Calculated properties

LaYAgAl (P4mm) by r2SCAN+SOC → density of electronic states g(E) within roughly 0.4 eV on either side of the Fermi level 0.659 states/eV per atom
Fe3PdNi4 (Pmma) by EV93 → density of electronic states g(E) within roughly 0.4 eV on either side of the Fermi level 0.766 states/eV per atom, near-EF spin polarization -58.90 %, max. atomic spin moment ms 2.910 Bohr magnetons
Y2Pt2Ga2Sn intermetallic (P1) by DFT (PBEsol) → density of electronic states g(E) within roughly 0.4 eV on either side of the Fermi level 0.481 states/eV per atom, E_mix (ref. Y2Pt2Ga3 and Y2Pt2Sn3, both C2/m) 1.267 meV per atom
cubic Laves phase LaAl2 (Fd-3m), Ga substituting for Al, 1 in 16 by hybrid DFT (HSE06) → density of electronic states g(E) within roughly 0.4 eV on either side of the Fermi level 0.461 states/eV per atom
Zr3O (P-31c) by WC → density of electronic states g(E) within roughly 0.4 eV on either side of the Fermi level 0.580 states/eV per atom
La8AsTe4S3 (R-3m) by hybrid DFT (HSE06) → density of electronic states g(E) within roughly 0.4 eV on either side of the Fermi level 0.348 states/eV per atom
Mg3TlInGa3 (C2) by vdW-DF2 → density of electronic states g(E) within roughly 0.4 eV on either side of the Fermi level 0.394 states/eV per atom
γ-Ti3O5 (C2/c), Si substituting for O (site 1 of 3), 1 in 20 by DFT (LDA) → density of electronic states g(E) within roughly 0.4 eV on either side of the Fermi level 0.631 states/eV per atom